Calculated properties

PBEsol+DMFT predicts that CaMnSb2 in P4/nmm, no. 129 (-1.5% biaxial strain in the (001) plane) has a largest screened d-shell local moment in the paramagnetic phase of 4.652 μ_B and a largest equal-time local magnetic moment of any d shell of 4.692 μ_B.

PBEsol+DMFT predicts that Ni4ZnO8 in R-3m, no. 166 has a largest screened d-shell local moment in the paramagnetic phase of 1.794 μ_B and a largest equal-time local magnetic moment of any d shell of 1.857 μ_B.

PBEsol+DMFT gives Cu2CoS3 in Pmmn (-0.5% uniaxial strain along [001]) a largest screened d-shell local moment in the paramagnetic phase of 0.238 μ_B, a largest equal-time local magnetic moment of any d shell of 1.524 μ_B and an effective mass enhancement of 1.249.

PBEsol+DMFT gives LaCr2Si2 in I4/mmm, no. 139 (+0.8% uniaxial strain along [110]) a largest screened d-shell local moment in the paramagnetic phase of 2.475 μ_B and a largest equal-time local magnetic moment of any d shell of 3.055 μ_B.